## In₂O₃ (100) (C2/m), 6.4 Å film
PBE results
surface energy: 0.49 J/m²

## orthorhombic BaBr₂ (001), 19.7 Å film
PBEsol+D3(BJ) results
remark: doubtful: it includes the strain energy of another functional's geometry
surface energy: 0.45 J/m²

## CuBiOTe (100) (P4/nmm), 8.0 Å film
r2SCAN results
remark: doubtful: it includes the strain energy of another functional's geometry
surface energy: 0.35 J/m²

## bcc Fe (111), 12.2 Å film
CHGNet 0.3.0 (machine-learned potential) results
surface energy: 1.72 J/m²
experiment: Fe (Im-3m): mean surface energy 1.95 J/m²

## MnP-type NiGe (001), 8.6 Å film
BLYP results
remark: doubtful: it includes the strain energy of another functional's geometry
surface energy: 0.94 J/m²

## Ti₂Ni₂GeSi (100) (Pmn2₁), 7.3 Å film
PBEsol results
surface energy: 2.64 J/m²

## BAl₂P₂As (100) (Imm2), 7.3 Å film
PBEsol results
surface energy: 0.95 J/m²

## NbW₂CrP₂ (110) (P4mm), 6.8 Å film
PET-OMat-S (machine-learned potential) results
surface energy: 1.71 J/m²

## stishovite (SiO₂) (P4₂/mnm), (001)-oriented surface, 5.4 Å film
PBE results
surface energy: 0.75 J/m²
experiment: SiO2 (amorphous): mean surface energy 0.27 J/m² (surface enthalpy)

## InGaPSb (11-20) (P3m1), 6.4 Å film
SevenNet-0 (machine-learned potential) results
surface energy: 0.27 J/m²

## TaGeSi (0001) (P3₂12), 11.2 Å film
r2SCAN results
remark: doubtful: it includes the strain energy of another functional's geometry
surface energy: 2.18 J/m²

## Pt2Mo-type VNi2 (Immm), (110) surface, 10.2 Å film
r2SCAN results
remark: doubtful: it includes the strain energy of another functional's geometry
surface energy: 2.48 J/m²

## InGaAl₂Sb₄ (010) (Cm), 11.0 Å film
r2SCAN results
surface energy: 0.56 J/m²

## WMoC₂ (11-20) (P-6m2), 5.8 Å film
BLYP results
remark: doubtful: it includes the strain energy of another functional's geometry
surface energy: 3.00 J/m²

## fluorite-type CoSi₂ (110) (Fm-3m), 7.5 Å film
PBE results
remark: doubtful: it includes the strain energy of another functional's geometry
surface energy: 1.78 J/m²

## MgSiO₃ (001) (Pnma), 7.2 Å film
PBE results
surface energy: 1.26 J/m²

## shcherbinaite (V₂O₅), (010)-oriented surface, 5.8 Å film
LDA results
remark: doubtful: it includes the strain energy of another functional's geometry
surface energy: 0.94 J/m²

## ZrGa₃ (100) (I4/mmm), 7.8 Å film
SevenNet-l3i5 (machine-learned potential) results
surface energy: 1.22 J/m²

## AlVC₂ (11-20) (R3m), 9.8 Å film
PBE results
remark: doubtful: it includes the strain energy of another functional's geometry
surface energy: 2.00 J/m²

## NaTaO₃ (11-20) (R3c), 8.2 Å film
r2SCAN results
surface energy: 1.40 J/m²

## SnGeSe2 (Cmc21), (110) surface, 8.3 Å film
LDA results
surface energy: 0.42 J/m²

## Ga₂InP₂As (010) (Imm2), 18.0 Å film
PBEsol results
surface energy: 0.84 J/m²

## L12 ScIn₃ (111), 5.1 Å film
PBEsol results
surface energy: 0.84 J/m²

## FePt (11-20) (R-3m), 6.7 Å film
EAM (force field) results
surface energy: 2.83 J/m²

## MgZn₃S₂Se₂ (11-20) (P3m1), 6.0 Å film
PBEsol+D3(BJ) results
remark: doubtful: it includes the strain energy of another functional's geometry
surface energy: 0.73 J/m²

## chalcopyrite ZnGeP2 (I-42d), (110) surface, 3.9 Å film
PET-OMat-S (machine-learned potential) results
surface energy: 0.60 J/m²

## HfZr (11-20) (P-6m2), 4.8 Å film
r2SCAN results
surface energy: 1.86 J/m²

## wurtzite GaP (11-20), 5.7 Å film
LDA results
surface energy: 0.94 J/m²
experiment: GaP (F-43m): surface energy 2.6 J/m² (single crystal, (100) face, indentation bend fracture)

## TiGeO4 (Cmmm), (010) surface, 12.9 Å film
rigid-ion Morse (force field) results
surface energy: 1.71 J/m²

## CuSe₂ (100) (Pnnm), 5.0 Å film
LDA results
surface energy: 0.65 J/m²

## NaSbTe2 (R-3m), (11-20) surface, 6.5 Å film
LDA results
remark: doubtful: it includes the strain energy of another functional's geometry
surface energy: 0.57 J/m²

## WMo₃ (0001) (R-3m), 3.7 Å film
EAM (force field) results
surface energy: 2.86 J/m²